Computed values

monoclinic CsBC<sub>2</sub>F<sub>8</sub> (110) surface (space group P2<sub>1</sub>/m, no. 11)
functional: r2SCAN meta-GGA
remark: perhaps lowered by a distortion
E<sub>surf</sub>: 0.10 J/m2

NbMoN2 (space group Pmmn), (012) surface
functional: r2SCAN meta-GGA
E<sub>surf</sub>: 1.65 J/m2

tetragonal AlCuZr<sub>4</sub> (110) surface (space group I422, no. 97)
functional: r2SCAN meta-GGA
E<sub>surf</sub>: 1.94 J/m2

TiW7S16 (space group R3m), (0001) surface
functional: r2SCAN+rVV10
E<sub>surf</sub>: 0.21 J/m2

Sc5CN4 (space group I4/m), (310) surface
functional: r2SCAN meta-GGA
E<sub>surf</sub>: 1.34 J/m2

orthorhombic TiY<sub>2</sub>N (001) surface (space group Immm, no. 71)
functional: r2SCAN+rVV10
E<sub>surf</sub>: 1.02 J/m2

tetragonal Al<sub>12</sub>Sr (001) surface (space group I4/mmm, no. 139)
functional: r2SCAN meta-GGA
E<sub>surf</sub>: 0.86 J/m2

orthorhombic TaAgCs<sub>2</sub>Te<sub>4</sub> (013) surface (space group Fddd, no. 70)
functional: r2SCAN+rVV10
E<sub>surf</sub>: 0.24 J/m2

Cd3O2S (space group Cmc21), (100) surface
functional: r2SCAN meta-GGA
E<sub>surf</sub>: 0.67 J/m2

Rb2Nb3Cl9 (space group C2/m), (11-2) surface
functional: r2SCAN meta-GGA
E<sub>surf</sub>: 0.14 J/m2

tetragonal SnAlCuSe<sub>4</sub> (101) surface (space group I-4, no. 82)
functional: r2SCAN+rVV10
remark: may be polar
E<sub>surf</sub>: 0.66 J/m2

tetragonal AlHg<sub>2</sub>CuS<sub>4</sub> (101) surface (space group I-42m, no. 121)
functional: r2SCAN+rVV10
E<sub>surf</sub>: 0.48 J/m2

tetragonal ZnMg<sub>3</sub>Y<sub>4</sub> (104) surface (space group P4/mmm, no. 123)
functional: r2SCAN+rVV10
E<sub>surf</sub>: 1.13 J/m2

tetragonal Ni<sub>5</sub>B<sub>3</sub> (101) surface (space group I4/mcm, no. 140), no spin
functional: r2SCAN meta-GGA
E<sub>surf</sub>: 2.33 J/m2

Lu12Y11MoO26(O2)11 (space group Cm), (001) surface
functional: r2SCAN meta-GGA
E<sub>surf</sub>: 1.00 J/m2

GdNi7O12 (space group Im-3), (301) surface
functional: r2SCAN meta-GGA
E<sub>surf</sub>: 1.78 J/m2

tetragonal Pd<sub>6</sub>NbZr (113) surface (space group P4/mmm, no. 123)
functional: r2SCAN meta-GGA
E<sub>surf</sub>: 1.64 J/m2

Fe3B4 (space group Immm), (112) surface, no spin
functional: r2SCAN meta-GGA
E<sub>surf</sub>: 1.84 J/m2

trigonal ZnMgO<sub>2</sub> (10-10) surface (space group P3m1, no. 156)
functional: r2SCAN+rVV10
E<sub>surf</sub>: 1.47 J/m2

Sr3In4O9 (space group R32), (01-15) surface
functional: r2SCAN meta-GGA
E<sub>surf</sub>: 1.05 J/m2

cubic Pd<sub>12</sub>Y<sub>4</sub>P (110) surface (space group Im-3m, no. 229)
functional: r2SCAN meta-GGA
E<sub>surf</sub>: 1.59 J/m2

La2CuO4 (space group Cmce), (100) surface
functional: r2SCAN meta-GGA
E<sub>surf</sub>: 1.01 J/m2

cubic CrFe<sub>2</sub>Ge (110) surface (space group Fm-3m, no. 225)
functional: r2SCAN meta-GGA
E<sub>surf</sub>: 1.67 J/m2

orthorhombic Na<sub>2</sub>SiO<sub>3</sub> (100) surface (space group Cmc2<sub>1</sub>, no. 36)
functional: r2SCAN meta-GGA
E<sub>surf</sub>: 0.48 J/m2